DFT-PBE predicts that Mg3Zn5O8 (Imm2) has a maximum distance from O to its first-shell neighbors of 2.058 angstrom.
DFT (r2SCAN) predicts that MgCd4Zn3O8 (magnesium cadmium zinc oxide) (Pm) (+2.4% uniaxial strain along [001]) has a hole effective mass (harmonic mean over directions) of 0.452 mₑ, a strain energy per atom of 2.050 meV per atom and a uniaxial stress (+ tensile, − compressive) of 2.070 GPa.